DFT results

orthorhombic titanium disilicide [Cmcm], oxygen displaced off-center from the silicon lattice site, Si site, Wyckoff 4c, nearest neighbor Si, d_NN = 2.51 Å; LAK + defect scattering theory (remark: not checked against measurements); isotropic average of the dilute-limit defect resistivity per at.%: 72.5 μΩ cm per at.%